Relaxed structures from a DFT study of S on Si's site next to S on Si's site in Si (Fd-3m)

They can include metastable forms and reference structures, such as a clean host or a free molecule. Learned potentials proposed many of the starting structures, and made any amorphous part.

A periodic cell (S2Si214), relaxed in HSE06:
216
Lattice="16.3327 0 0 0 0 16.3327 0 -16.3327 0" pbc="T T T"
Si 11.639 -15.583 0.646
Si 0.684 -15.652 0.678
Si 6.151 -15.687 0.671
Si 3.414 -12.942 0.68
Si 8.847 -12.925 0.68
Si 14.313 -12.908 0.679
Si 0.684 -10.204 0.683
Si 6.125 -10.213 0.682
Si 11.569 -10.204 0.678
Si 3.389 -7.5 0.688
Si 8.843 -7.49 0.684
Si 14.28 -7.474 0.68
Si 0.676 -4.764 0.682
Si 6.076 -4.812 0.713
Si 11.534 -4.738 0.671
Si 3.399 -2.045 0.684
Si 14.296 -2.041 0.68
S 8.614 -2.274 0.913
Si 4.784 -14.315 2.037
Si 10.199 -14.317 2.006
Si 15.65 -14.294 2.035
Si 2.045 -11.578 2.037
Si 7.485 -11.571 2.043
Si 12.927 -11.571 2.034
Si 4.757 -8.86 2.043
Si 10.206 -8.851 2.042
Si 15.643 -8.844 2.037
Si 2.028 -6.132 2.043
Si 12.906 -6.105 2.037
Si 15.651 -3.404 2.043
Si 2.038 -0.683 2.041
Si 12.904 -0.69 2.006
Si 7.472 -6.148 2.055
Si 10.174 -3.472 2.111
Si 4.74 -3.417 2.056
Si 7.416 -0.715 2.111
Si 3.404 -15.659 3.399
Si 8.856 -15.688 3.376
Si 14.271 -15.657 3.378
Si 11.564 -12.95 3.378
Si 0.68 -12.935 3.399
Si 6.13 -12.943 3.398
Si 3.399 -10.219 3.405
Si 8.845 -10.213 3.403
Si 14.286 -10.209 3.399
Si 0.669 -7.49 3.406
Si 6.113 -7.505 3.415
Si 11.562 -7.484 3.399
Si 3.383 -4.776 3.415
Si 14.278 -4.759 3.398
Si 0.676 -2.043 3.403
Si 11.534 -2.032 3.377
Si 8.815 -4.812 3.451
Si 6.076 -2.074 3.451
Si 7.491 -14.316 4.743
Si 12.906 -3.398 4.744
Si 2.043 -14.295 4.758
Si 12.925 -14.296 4.75
Si 4.765 -11.581 4.762
Si 10.208 -11.581 4.752
Si 15.652 -11.569 4.757
Si 2.038 -8.851 4.763
Si 7.484 -8.86 4.771
Si 12.926 -8.846 4.758
Si 4.757 -6.131 4.77
Si 10.207 -6.147 4.785
Si 15.641 -6.123 4.762
Si 2.028 -3.405 4.771
Si 7.472 -3.417 4.787
Si 4.742 -0.682 4.786
Si 10.207 -0.681 4.769
Si 15.641 -0.681 4.752
Si 0.677 -15.657 6.116
Si 6.128 -15.659 6.123
Si 11.57 -15.651 6.123
Si 3.403 -12.937 6.124
Si 8.847 -12.942 6.113
Si 14.289 -12.932 6.113
Si 0.678 -10.211 6.124
Si 6.122 -10.219 6.128
Si 11.564 -10.211 6.116
Si 3.397 -7.491 6.13
Si 8.84 -7.5 6.139
Si 14.284 -7.485 6.124
Si 0.669 -4.767 6.129
Si 6.113 -4.776 6.144
Si 11.562 -4.761 6.123
Si 3.388 -2.049 6.139
Si 8.843 -2.045 6.129
Si 14.28 -2.042 6.113
Si 4.769 -14.295 7.485
Si 10.21 -14.291 7.481
Si 15.656 -14.288 7.475
Si 2.044 -11.57 7.483
Si 7.491 -11.578 7.482
Si 12.933 -11.565 7.475
Si 4.764 -8.851 7.49
Si 10.211 -8.851 7.49
Si 15.651 -8.844 7.483
Si 2.038 -6.124 7.49
Si 7.484 -6.132 7.499
Si 12.926 -6.119 7.485
Si 4.757 -3.404 7.499
Si 10.206 -3.403 7.489
Si 15.643 -3.398 7.483
Si 2.038 -0.678 7.489
Si 7.486 -0.683 7.489
Si 12.93 -0.679 7.481
Si 3.411 -15.657 8.85
Si 8.849 -15.652 8.843
Si 14.298 -15.65 8.834
Si 0.684 -12.931 8.843
Si 6.129 -12.936 8.848
Si 11.571 -12.923 8.834
Si 3.404 -10.211 8.849
Si 8.844 -10.204 8.843
Si 14.291 -10.204 8.843
Si 0.678 -7.485 8.849
Si 14.286 -4.76 8.848
Si 0.684 -2.044 8.843
Si 11.569 -2.039 8.843
Si 6.122 -7.49 8.858
Si 11.564 -7.477 8.85
Si 3.399 -4.767 8.858
Si 8.845 -4.764 8.852
Si 6.125 -2.043 8.852
Si 2.053 -14.288 10.204
Si 7.493 -14.294 10.21
Si 12.942 -14.279 10.189
Si 4.771 -11.569 10.208
Si 10.215 -11.555 10.194
Si 15.658 -11.563 10.202
Si 2.044 -8.844 10.209
Si 7.491 -8.844 10.217
Si 12.933 -8.836 10.204
Si 4.765 -6.123 10.219
Si 10.208 -6.113 10.22
Si 15.652 -6.118 10.208
Si 2.045 -3.398 10.217
Si 7.485 -3.404 10.21
Si 12.927 -3.396 10.21
Si 4.775 -0.68 10.219
Si 10.211 -0.677 10.204
Si 15.666 -0.673 10.194
Si 11.583 -15.638 11.545
Si 8.848 -12.908 11.547
Si 14.313 -2.041 11.547
Si 0.694 -15.65 11.562
Si 6.149 -15.657 11.589
Si 3.414 -12.932 11.571
Si 14.297 -12.924 11.563
Si 0.684 -10.204 11.569
Si 6.129 -10.209 11.574
Si 11.571 -10.195 11.562
Si 3.403 -7.485 11.576
Si 8.847 -7.474 11.581
Si 14.289 -7.474 11.571
Si 0.68 -4.76 11.574
Si 6.13 -4.759 11.582
Si 11.564 -4.739 11.589
Si 3.414 -2.042 11.58
Si 8.847 -2.041 11.564
Si 4.777 -14.296 12.935
Si 15.671 -14.279 12.918
Si 10.24 -14.243 12.881
Si 2.053 -11.565 12.927
Si 7.493 -11.571 12.933
Si 12.942 -11.55 12.918
Si 4.769 -8.846 12.934
Si 10.21 -8.842 12.93
Si 15.656 -8.836 12.927
Si 2.043 -6.119 12.934
Si 12.925 -6.111 12.935
Si 15.65 -3.396 12.933
Si 2.046 -0.679 12.93
Si 12.979 -0.648 12.881
Si 7.491 -6.104 12.954
Si 4.784 -3.398 12.954
Si 10.199 -3.367 12.956
Si 7.521 -0.69 12.956
Si 8.881 -15.583 14.221
Si 11.639 -2.007 14.222
Si 3.404 -15.651 14.29
Si 14.315 -15.638 14.277
Si 6.149 -12.95 14.296
Si 0.694 -12.923 14.289
Si 11.583 -12.906 14.277
Si 3.411 -10.211 14.296
Si 8.849 -10.204 14.291
Si 14.298 -10.195 14.289
Si 0.677 -7.477 14.296
Si 6.128 -7.484 14.298
Si 11.57 -7.484 14.29
Si 3.404 -4.761 14.298
Si 8.856 -4.738 14.326
Si 14.271 -4.739 14.296
Si 0.684 -2.039 14.291
Si 6.15 -2.032 14.326
S 10.44 -0.448 15.419
Si 12.979 -14.243 15.62
Si 10.211 -11.565 15.649
Si 15.666 -11.555 15.645
Si 2.038 -8.851 15.65
Si 15.656 -0.677 15.649
Si 2.046 -14.291 15.65
Si 7.521 -14.317 15.661
Si 4.775 -11.581 15.652
Si 7.486 -8.851 15.654
Si 12.93 -8.842 15.65
Si 4.742 -6.147 15.653
Si 10.207 -6.13 15.653
Si 15.64 -6.113 15.652
Si 7.416 -3.472 15.687
Si 2.038 -3.403 15.654
Si 12.904 -3.368 15.661
Si 4.759 -0.681 15.652

A periodic cell (S2Si214, charge +1, net moment 1 μB), relaxed in HSE06:
216
Lattice="16.3327 0 0 0 0 16.3327 0 -16.3327 0" pbc="T T T"
Si 0.754 -15.579 0.629
Si 6.129 -15.651 0.679
Si 11.595 -15.692 0.668
Si 3.428 -12.905 0.679
Si 8.861 -12.944 0.68
Si 14.294 -12.919 0.677
Si 0.682 -10.203 0.678
Si 6.129 -10.204 0.683
Si 11.568 -10.213 0.682
Si 3.389 -7.471 0.68
Si 8.831 -7.501 0.69
Si 14.286 -7.494 0.686
Si 6.12 -4.765 0.682
Si 11.514 -4.819 0.723
Si 0.64 -4.738 0.668
Si 3.414 -2.039 0.677
Si 8.839 -2.047 0.686
S 14.061 -2.272 0.91
Si 4.762 -14.293 2.034
Si 10.23 -14.316 2.04
Si 15.64 -14.317 2.001
Si 2.04 -11.57 2.034
Si 7.49 -11.58 2.038
Si 12.928 -11.57 2.043
Si 10.199 -8.862 2.045
Si 15.65 -8.851 2.043
Si 4.753 -8.843 2.038
Si 2.017 -6.103 2.04
Si 7.471 -6.134 2.045
Si 4.763 -3.405 2.043
Si 2.016 -0.693 2.002
Si 7.481 -0.682 2.043
Si 12.913 -6.158 2.059
Si 15.601 -3.476 2.115
Si 10.175 -3.42 2.059
Si 12.857 -0.732 2.115
Si 3.381 -15.653 3.378
Si 8.848 -15.66 3.4
Si 14.303 -15.692 3.377
Si 0.679 -12.952 3.378
Si 6.124 -12.935 3.4
Si 11.573 -12.941 3.399
Si 3.398 -10.209 3.4
Si 8.841 -10.22 3.407
Si 14.29 -10.213 3.403
Si 0.673 -7.484 3.4
Si 6.112 -7.491 3.407
Si 11.553 -7.51 3.419
Si 3.392 -4.76 3.399
Si 8.822 -4.78 3.419
Si 0.641 -2.029 3.377
Si 6.12 -2.043 3.403
Si 14.249 -4.819 3.458
Si 11.513 -2.084 3.458
Si 12.931 -14.316 4.742
Si 15.652 -11.583 4.749
Si 2.017 -3.401 4.742
Si 4.749 -0.681 4.75
Si 2.038 -14.295 4.753
Si 7.487 -14.294 4.758
Si 4.764 -11.569 4.757
Si 10.208 -11.58 4.764
Si 7.481 -8.852 4.764
Si 12.927 -8.862 4.773
Si 2.039 -8.846 4.758
Si 4.752 -6.125 4.764
Si 10.199 -6.134 4.773
Si 15.651 -6.15 4.789
Si 7.471 -3.406 4.773
Si 12.913 -3.42 4.797
Si 10.183 -0.682 4.789
Si 15.649 -0.683 4.775
Si 0.683 -15.65 6.124
Si 6.121 -15.656 6.114
Si 11.571 -15.66 6.123
Si 3.403 -12.93 6.113
Si 8.846 -12.937 6.125
Si 14.292 -12.944 6.11
Si 0.677 -10.211 6.114
Si 6.122 -10.211 6.124
Si 11.565 -10.22 6.13
Si 3.396 -7.486 6.125
Si 8.84 -7.493 6.132
Si 14.282 -7.501 6.14
Si 0.673 -4.762 6.123
Si 6.112 -4.768 6.13
Si 11.553 -4.78 6.149
Si 8.831 -2.051 6.14
Si 3.389 -2.041 6.11
Si 14.286 -2.047 6.133
Si 4.769 -14.287 7.473
Si 10.213 -14.294 7.484
Si 15.654 -14.29 7.481
Si 2.046 -11.563 7.473
Si 7.488 -11.569 7.483
Si 12.934 -11.58 7.482
Si 10.208 -8.851 7.49
Si 15.655 -8.851 7.489
Si 4.763 -8.844 7.483
Si 2.039 -6.12 7.484
Si 7.481 -6.125 7.49
Si 12.927 -6.134 7.501
Si 4.753 -3.399 7.482
Si 10.199 -3.406 7.501
Si 15.65 -3.404 7.49
Si 2.043 -0.679 7.481
Si 7.482 -0.678 7.489
Si 12.929 -0.682 7.49
Si 14.293 -15.651 8.842
Si 3.412 -15.649 8.831
Si 0.684 -12.921 8.832
Si 6.13 -12.93 8.842
Si 11.572 -12.935 8.848
Si 3.403 -10.203 8.842
Si 8.847 -10.21 8.849
Si 14.289 -10.204 8.843
Si 6.122 -7.485 8.849
Si 3.398 -4.761 8.848
Si 0.682 -2.04 8.842
Si 6.128 -2.044 8.843
Si 8.858 -15.656 8.85
Si 0.677 -7.475 8.85
Si 11.565 -7.491 8.859
Si 8.841 -4.768 8.859
Si 14.29 -4.765 8.852
Si 11.568 -2.043 8.852
Si 2.058 -14.275 10.183
Si 7.498 -14.287 10.202
Si 12.937 -14.293 10.209
Si 4.771 -11.562 10.2
Si 10.215 -11.568 10.207
Si 15.662 -11.553 10.192
Si 2.046 -8.834 10.202
Si 7.489 -8.844 10.208
Si 12.934 -8.843 10.218
Si 4.764 -6.118 10.207
Si 10.208 -6.125 10.219
Si 15.652 -6.111 10.222
Si 2.04 -3.395 10.209
Si 7.489 -3.399 10.219
Si 12.928 -3.405 10.209
Si 4.779 -0.671 10.192
Si 10.222 -0.681 10.222
Si 15.658 -0.675 10.2
Si 0.698 -15.635 11.535
Si 14.292 -12.905 11.544
Si 3.428 -2.04 11.544
Si 11.594 -15.653 11.591
Si 6.14 -15.649 11.56
Si 3.412 -12.921 11.56
Si 8.858 -12.93 11.569
Si 0.684 -10.193 11.56
Si 6.13 -10.203 11.568
Si 11.572 -10.209 11.574
Si 3.403 -7.474 11.569
Si 8.847 -7.486 11.576
Si 14.292 -7.471 11.583
Si 6.124 -4.761 11.574
Si 11.573 -4.76 11.579
Si 0.679 -4.739 11.591
Si 8.861 -2.041 11.583
Si 14.294 -2.039 11.558
Si 4.788 -14.275 12.914
Si 10.218 -14.295 12.934
Si 15.695 -14.236 12.874
Si 7.498 -11.563 12.926
Si 12.938 -11.57 12.932
Si 2.058 -11.545 12.914
Si 4.769 -8.834 12.926
Si 10.213 -8.846 12.933
Si 15.654 -8.842 12.929
Si 2.038 -6.114 12.934
Si 7.487 -6.12 12.933
Si 4.763 -3.395 12.932
Si 7.491 -0.679 12.929
Si 2.097 -0.638 12.874
Si 12.931 -6.103 12.955
Si 10.23 -3.401 12.955
Si 15.64 -3.362 12.956
Si 12.97 -0.693 12.956
Si 14.343 -15.579 14.218
Si 0.754 -1.99 14.218
Si 8.848 -15.65 14.289
Si 3.436 -15.635 14.274
Si 11.594 -12.952 14.292
Si 0.698 -12.897 14.274
Si 6.14 -12.921 14.288
Si 3.412 -10.193 14.288
Si 8.858 -10.212 14.295
Si 14.293 -10.203 14.289
Si 0.683 -7.485 14.289
Si 6.121 -7.475 14.295
Si 11.571 -7.484 14.298
Si 8.848 -4.762 14.298
Si 3.381 -4.739 14.292
Si 14.303 -4.738 14.331
Si 6.129 -2.04 14.289
Si 11.595 -2.029 14.331
S 15.882 -0.451 15.423
Si 2.097 -14.236 15.609
Si 4.779 -11.553 15.643
Si 15.658 -11.561 15.647
Si 7.482 -8.851 15.65
Si 4.772 -0.675 15.647
Si 7.491 -14.29 15.651
Si 12.97 -14.317 15.664
Si 10.222 -11.583 15.652
Si 12.929 -8.851 15.654
Si 2.043 -8.842 15.651
Si 4.749 -6.111 15.652
Si 10.183 -6.15 15.653
Si 15.649 -6.136 15.655
Si 12.857 -3.476 15.703
Si 2.016 -3.362 15.664
Si 7.481 -3.404 15.654
Si 10.197 -0.684 15.655

A periodic cell (S2Si214, charge +2), relaxed in HSE06:
216
Lattice="16.3327 0 0 0 0 16.3327 0 -16.3327 0" pbc="T T T"
Si 6.111 -15.656 0.676
Si 0.679 -15.649 0.686
Si 11.557 -15.648 0.698
Si 3.4 -12.935 0.679
Si 8.841 -12.929 0.686
Si 14.287 -12.918 0.699
Si 0.683 -10.204 0.684
Si 6.125 -10.211 0.678
Si 11.568 -10.202 0.686
Si 3.408 -7.493 0.666
Si 8.85 -7.486 0.678
Si 14.295 -7.472 0.676
Si 0.682 -4.765 0.675
Si 6.132 -4.769 0.666
Si 11.574 -4.761 0.679
Si 3.404 -2.043 0.675
Si 8.843 -2.044 0.684
Si 14.288 -2.04 0.686
Si 4.758 -14.293 2.043
Si 15.651 -14.29 2.047
Si 2.038 -11.582 2.046
Si 7.483 -11.569 2.044
Si 4.765 -8.853 2.036
Si 15.65 -8.851 2.038
Si 10.208 -8.844 2.044
Si 2.046 -6.137 2.023
Si 7.492 -6.126 2.036
Si 12.932 -6.119 2.043
Si 4.776 -3.407 2.023
Si 10.221 -3.399 2.046
Si 15.654 -3.406 2.036
Si 2.045 -0.682 2.036
Si 7.489 -0.678 2.038
Si 12.928 -0.679 2.047
Si 10.2 -14.286 2.056
Si 12.925 -11.561 2.056
Si 3.402 -15.661 3.403
Si 8.851 -15.656 3.416
Si 14.288 -15.649 3.403
Si 0.68 -12.948 3.421
Si 6.126 -12.937 3.401
Si 11.567 -12.928 3.414
Si 3.408 -10.222 3.395
Si 8.85 -10.211 3.402
Si 14.295 -10.212 3.416
Si 0.693 -7.503 3.385
Si 6.134 -7.495 3.393
Si 11.576 -7.487 3.401
Si 3.424 -4.785 3.371
Si 8.861 -4.769 3.395
Si 14.3 -4.763 3.403
Si 6.142 -2.054 3.385
Si 0.689 -2.05 3.389
Si 11.587 -2.041 3.421
Si 15.654 -6.153 4.735
Si 2.063 -3.424 4.718
Si 4.792 -0.682 4.735
Si 15.658 -0.686 4.745
Si 2.045 -14.318 4.788
Si 7.484 -14.293 4.769
Si 12.933 -14.294 4.771
Si 4.766 -11.58 4.761
Si 10.207 -11.568 4.771
Si 15.653 -11.587 4.781
Si 2.046 -8.865 4.751
Si 7.492 -8.853 4.762
Si 12.932 -8.845 4.769
Si 4.776 -6.137 4.751
Si 10.219 -6.127 4.761
Si 7.504 -3.407 4.751
Si 12.957 -3.405 4.788
Si 10.226 -0.681 4.781
Si 6.124 -15.661 6.125
Si 3.4 -12.938 6.127
Si 8.848 -12.935 6.127
Si 0.682 -10.213 6.123
Si 6.132 -10.222 6.119
Si 11.574 -10.209 6.127
Si 3.424 -7.517 6.103
Si 8.861 -7.493 6.119
Si 14.3 -7.485 6.125
Si 0.737 -4.828 6.06
Si 6.156 -4.785 6.103
Si 11.577 -4.761 6.127
Si 3.467 -2.098 6.06
Si 8.852 -2.043 6.123
Si 0.665 -15.699 6.151
Si 11.594 -15.649 6.151
Si 14.288 -12.955 6.151
Si 14.338 -2.026 6.151
Si 15.726 -3.48 7.408
Si 2.119 -0.754 7.408
Si 4.739 -14.318 7.483
Si 10.209 -14.292 7.494
Si 15.668 -14.318 7.533
Si 2.044 -11.569 7.483
Si 7.482 -11.582 7.489
Si 12.931 -11.57 7.494
Si 4.776 -8.865 7.481
Si 15.654 -8.852 7.482
Si 10.221 -8.842 7.489
Si 2.063 -6.17 7.464
Si 7.504 -6.137 7.481
Si 12.957 -6.1 7.483
Si 4.809 -3.424 7.464
Si 10.208 -3.405 7.483
Si 7.492 -0.682 7.482
Si 12.957 -0.696 7.533
S 0.907 -2.268 8.62
Si 8.841 -15.649 8.848
Si 6.107 -12.948 8.847
Si 11.54 -12.901 8.848
Si 3.404 -10.213 8.845
Si 8.843 -10.204 8.844
Si 14.288 -10.202 8.848
Si 0.689 -7.499 8.838
Si 6.142 -7.503 8.835
Si 11.587 -7.468 8.847
Si 3.467 -4.828 8.79
Si 8.852 -4.765 8.845
Si 6.138 -2.05 8.838
Si 3.376 -15.699 8.862
Si 14.214 -15.574 8.921
Si 0.675 -12.912 8.853
Si 14.338 -4.737 8.862
Si 11.551 -2.036 8.853
Si 2.119 -3.48 10.133
Si 1.994 -14.318 10.192
Si 7.48 -14.29 10.209
Si 4.746 -11.587 10.207
Si 10.191 -11.552 10.22
Si 15.644 -11.556 10.216
Si 2.045 -8.852 10.206
Si 7.489 -8.851 10.21
Si 12.928 -8.841 10.209
Si 4.792 -6.153 10.206
Si 10.226 -6.107 10.207
Si 15.658 -6.143 10.202
Si 7.492 -3.406 10.206
Si 12.957 -3.355 10.192
Si 4.782 -0.686 10.202
Si 10.195 -0.672 10.216
Si 12.866 -14.227 10.264
S 15.425 -0.454 10.435
Si 0.665 -4.737 11.521
Si 3.376 -2.026 11.521
Si 0.606 -15.575 11.646
Si 6.124 -15.649 11.571
Si 11.524 -15.63 11.59
Si 3.376 -12.955 11.572
Si 8.829 -12.918 11.573
Si 14.269 -12.885 11.591
Si 0.679 -10.202 11.572
Si 6.111 -10.212 11.565
Si 11.557 -10.19 11.573
Si 3.402 -7.485 11.56
Si 8.851 -7.472 11.565
Si 14.288 -7.486 11.571
Si 6.124 -4.763 11.56
Si 11.594 -4.737 11.572
Si 8.841 -2.04 11.572
Si 14.213 -1.968 11.646
Si 4.756 -14.294 12.927
Si 2.033 -11.57 12.929
Si 7.471 -11.561 12.935
Si 4.758 -8.845 12.927
Si 10.2 -8.832 12.935
Si 15.651 -8.841 12.931
Si 2.045 -6.1 12.903
Si 7.484 -6.119 12.927
Si 12.933 -6.117 12.927
Si 4.739 -3.405 12.903
Si 10.209 -3.394 12.929
Si 15.668 -3.355 12.903
Si 1.994 -0.696 12.903
Si 7.48 -0.679 12.931
Si 10.177 -14.27 12.951
Si 15.596 -14.227 12.994
Si 12.909 -11.538 12.951
Si 12.866 -0.624 12.994
Si 3.376 -15.649 14.266
Si 8.829 -15.648 14.303
Si 14.269 -15.63 14.336
Si 0.679 -12.901 14.319
Si 6.113 -12.928 14.293
Si 11.557 -12.918 14.303
Si 3.4 -10.209 14.286
Si 8.841 -10.202 14.292
Si 14.287 -10.19 14.303
Si 0.68 -7.468 14.273
Si 6.126 -7.487 14.283
Si 11.567 -7.474 14.293
Si 3.4 -4.761 14.283
Si 8.848 -4.761 14.286
Si 14.288 -4.737 14.266
Si 0.675 -2.036 14.309
Si 6.107 -2.041 14.273
Si 11.54 -2.04 14.319
Si 2.038 -8.843 15.639
Si 4.766 -6.127 15.64
Si 15.653 -6.107 15.634
Si 7.482 -3.399 15.639
Si 4.746 -0.681 15.634
Si 2.033 -14.292 15.651
Si 7.471 -14.286 15.66
Si 12.909 -14.27 15.683
Si 4.756 -11.568 15.653
Si 10.198 -11.559 15.662
Si 15.64 -11.552 15.669
Si 7.483 -8.844 15.652
Si 12.925 -8.832 15.66
Si 10.207 -6.117 15.653
Si 2.044 -3.405 15.652
Si 12.931 -3.394 15.651
Si 10.191 -0.668 15.669
Si 15.644 -0.672 15.665

A periodic cell (S2Si214, charge +2), relaxed in HSE06:
216
Lattice="16.3327 0 0 0 0 16.3327 0 -16.3327 0" pbc="T T T"
Si 0.758 -15.575 0.606
Si 11.596 -15.699 0.664
Si 6.131 -15.649 0.679
Si 3.431 -12.902 0.678
Si 8.865 -12.948 0.679
Si 14.297 -12.912 0.674
Si 0.684 -10.202 0.679
Si 6.129 -10.204 0.682
Si 11.568 -10.214 0.682
Si 3.385 -7.468 0.679
Si 8.829 -7.503 0.692
Si 14.283 -7.499 0.688
Si 6.119 -4.765 0.682
Si 11.505 -4.828 0.736
Si 0.633 -4.737 0.664
Si 3.421 -2.036 0.674
Si 8.834 -2.05 0.688
S 14.064 -2.269 0.908
Si 4.763 -14.292 2.032
Si 10.233 -14.318 2.044
Si 15.637 -14.318 1.994
Si 2.041 -11.569 2.032
Si 7.49 -11.582 2.038
Si 12.927 -11.569 2.044
Si 10.196 -8.865 2.045
Si 15.651 -8.853 2.044
Si 4.751 -8.842 2.038
Si 2.015 -6.1 2.044
Si 7.468 -6.137 2.045
Si 4.763 -3.405 2.044
Si 2.015 -0.696 1.994
Si 7.48 -0.682 2.044
Si 12.908 -6.17 2.063
Si 15.578 -3.48 2.119
Si 10.163 -3.424 2.063
Si 12.853 -0.755 2.119
Si 8.848 -15.661 3.402
Si 14.307 -15.7 3.375
Si 3.378 -15.649 3.375
Si 0.684 -12.955 3.375
Si 6.124 -12.935 3.4
Si 11.572 -12.938 3.399
Si 3.398 -10.209 3.4
Si 8.839 -10.222 3.407
Si 14.29 -10.213 3.404
Si 0.672 -7.485 3.402
Si 6.11 -7.493 3.407
Si 11.548 -7.517 3.424
Si 3.395 -4.761 3.399
Si 8.816 -4.785 3.424
Si 0.633 -2.026 3.375
Si 6.119 -2.043 3.404
Si 14.235 -4.828 3.467
Si 11.505 -2.097 3.467
Si 12.927 -14.318 4.738
Si 15.651 -11.587 4.745
Si 2.015 -3.406 4.739
Si 4.746 -0.681 4.745
Si 2.039 -14.294 4.755
Si 7.487 -14.294 4.758
Si 4.765 -11.568 4.756
Si 10.206 -11.581 4.765
Si 7.48 -8.853 4.764
Si 12.926 -8.865 4.775
Si 2.039 -8.846 4.758
Si 15.651 -6.153 4.792
Si 4.752 -6.127 4.765
Si 10.196 -6.137 4.776
Si 7.468 -3.407 4.775
Si 12.908 -3.424 4.808
Si 10.179 -0.682 4.792
Si 15.646 -0.686 4.782
Si 6.12 -15.656 6.111
Si 11.57 -15.661 6.124
Si 0.683 -15.649 6.124
Si 3.405 -12.928 6.113
Si 8.846 -12.937 6.126
Si 14.292 -12.948 6.106
Si 0.677 -10.212 6.111
Si 6.122 -10.211 6.125
Si 11.564 -10.222 6.132
Si 3.395 -7.487 6.126
Si 8.837 -7.496 6.134
Si 14.279 -7.503 6.142
Si 0.672 -4.763 6.124
Si 6.11 -4.769 6.132
Si 8.83 -2.054 6.142
Si 3.385 -2.041 6.106
Si 14.283 -2.05 6.138
Si 11.548 -4.785 6.155
Si 4.771 -14.286 7.471
Si 10.213 -14.294 7.484
Si 15.654 -14.29 7.48
Si 2.047 -11.561 7.471
Si 7.489 -11.569 7.483
Si 12.934 -11.582 7.481
Si 10.207 -8.853 7.491
Si 15.655 -8.851 7.489
Si 4.764 -8.844 7.483
Si 2.039 -6.119 7.484
Si 7.48 -6.126 7.491
Si 12.926 -6.137 7.504
Si 4.75 -3.399 7.481
Si 10.196 -3.407 7.504
Si 15.651 -3.406 7.491
Si 2.043 -0.679 7.48
Si 7.482 -0.678 7.489
Si 12.927 -0.682 7.491
Si 3.415 -15.648 8.828
Si 14.293 -15.649 8.841
Si 0.685 -12.918 8.828
Si 6.131 -12.929 8.841
Si 11.572 -12.935 8.848
Si 3.404 -10.202 8.841
Si 8.847 -10.211 8.849
Si 14.289 -10.204 8.843
Si 6.122 -7.486 8.849
Si 3.398 -4.761 8.848
Si 0.684 -2.04 8.841
Si 6.129 -2.044 8.843
Si 8.86 -15.656 8.851
Si 0.677 -7.472 8.851
Si 11.564 -7.493 8.861
Si 8.839 -4.769 8.861
Si 14.29 -4.765 8.852
Si 11.568 -2.043 8.852
Si 2.063 -14.27 10.176
Si 7.5 -14.286 10.2
Si 12.939 -14.292 10.208
Si 4.774 -11.559 10.198
Si 10.215 -11.568 10.206
Si 15.664 -11.552 10.19
Si 2.047 -8.832 10.2
Si 7.489 -8.844 10.207
Si 12.934 -8.842 10.221
Si 4.765 -6.117 10.206
Si 10.206 -6.127 10.219
Si 15.651 -6.107 10.226
Si 2.041 -3.394 10.208
Si 7.49 -3.399 10.221
Si 12.928 -3.405 10.208
Si 4.781 -0.668 10.19
Si 10.226 -0.681 10.226
Si 15.66 -0.672 10.194
Si 0.703 -15.63 11.524
Si 14.293 -12.901 11.54
Si 3.431 -2.04 11.54
Si 6.143 -15.648 11.557
Si 11.596 -15.649 11.593
Si 3.415 -12.918 11.556
Si 8.859 -12.928 11.567
Si 0.685 -10.19 11.557
Si 6.131 -10.202 11.567
Si 11.571 -10.209 11.574
Si 3.405 -7.474 11.567
Si 8.846 -7.487 11.576
Si 14.292 -7.468 11.587
Si 6.123 -4.761 11.574
Si 11.572 -4.761 11.577
Si 0.684 -4.737 11.593
Si 8.865 -2.041 11.587
Si 14.297 -2.036 11.55
Si 4.795 -14.27 12.908
Si 10.216 -14.294 12.933
Si 15.708 -14.227 12.865
Si 7.5 -11.561 12.924
Si 12.939 -11.569 12.93
Si 2.063 -11.538 12.908
Si 4.771 -8.832 12.924
Si 10.213 -8.845 12.932
Si 15.654 -8.841 12.928
Si 2.039 -6.117 12.933
Si 7.487 -6.119 12.932
Si 4.763 -3.394 12.93
Si 7.492 -0.679 12.928
Si 2.106 -0.624 12.865
Si 12.927 -6.1 12.957
Si 10.233 -3.406 12.957
Si 15.637 -3.355 12.956
Si 12.978 -0.696 12.956
Si 14.365 -15.574 14.213
Si 0.758 -1.967 14.213
Si 3.448 -15.63 14.269
Si 8.847 -15.649 14.288
Si 11.596 -12.955 14.288
Si 0.702 -12.885 14.269
Si 6.143 -12.918 14.286
Si 3.415 -10.19 14.286
Si 8.86 -10.212 14.294
Si 14.293 -10.202 14.287
Si 0.683 -7.485 14.288
Si 6.12 -7.472 14.294
Si 11.57 -7.485 14.299
Si 8.848 -4.763 14.299
Si 3.378 -4.737 14.288
Si 14.307 -4.737 14.338
Si 6.131 -2.04 14.287
Si 11.596 -2.026 14.338
S 15.879 -0.454 15.425
Si 2.106 -14.227 15.596
Si 4.781 -11.552 15.64
Si 15.661 -11.556 15.644
Si 7.482 -8.851 15.649
Si 4.777 -0.672 15.644
Si 7.492 -14.29 15.65
Si 12.977 -14.318 15.667
Si 10.226 -11.587 15.652
Si 12.927 -8.853 15.653
Si 2.043 -8.841 15.65
Si 10.179 -6.153 15.653
Si 4.745 -6.107 15.653
Si 15.646 -6.143 15.658
Si 12.852 -3.48 15.726
Si 2.015 -3.355 15.667
Si 7.48 -3.406 15.653
Si 10.19 -0.686 15.658
